When GeSi2 (space group I41/amd) is calculated with HSE06, the volume is 21 Å³ per atom.

When LaSe2 (lanthanum diselenide) (space group Immm) is calculated with MACE-MPA-0+D3(BJ) (machine-learned potential), the volume is 28 Å³ per atom.